DFT results

| Formula | Symmetry | Case | Theory | Remark | Formation enthalpy [eV] |
|---|---|---|---|---|---|
| GaAlNb6 | Pm-3 | neutral aluminum-on-niobium antisite, 32-atom supercell, referenced to the pure elements | GGA-PBEsol | - | -0.46 |
| Al5Ta3 | Pmmm | neutral aluminum vacancy (site 2 of 4), 32-atom simulation cell, Al-rich chemical potentials | PET-OMat-S (machine-learned potential) | - | 1.61 |
| delta-molybdenum mononitride | P6_3mc | neutral hydrogen interstitial defect, 32-atom simulation cell, N-rich chemical potentials | GGA-PBE | - | 2.11 |
| GaAl2N3 | Cm | neutral N vacancy (site 6 of 6), 24-atom cell, from the pure elements | DFT-LDA | doubtful: it includes the strain energy of another functional's geometry | 6.20 |
| Ta3Ge2Si4 | C2 | neutral Si vacancy (next to 5 Si and 5 Ta), 27-atom cell, from the pure elements | r²SCAN | doubtful: it includes the strain energy of another functional's geometry | 2.08 |
| Al5P4As | I-4 | neutral aluminum-on-arsenic antisite, 40-atom supercell, referenced to the pure elements | r²SCAN+D3(BJ) | doubtful: it includes the strain energy of another functional's geometry | 4.35 |
| zinc-blende indium(III) phosphide | F-43m | neutral oxygen interstitial defect, 32-atom simulation cell, In-rich chemical potentials | GGA-PBE | doubtful: it includes the strain energy of another functional's geometry | -0.80 |
| Ge3Si3N8 | Pm | neutral Si vacancy (site 1 of 3), 28-atom cell, from the pure elements | GGA-PBEsol | doubtful: it includes the strain energy of another functional's geometry | 11.68 |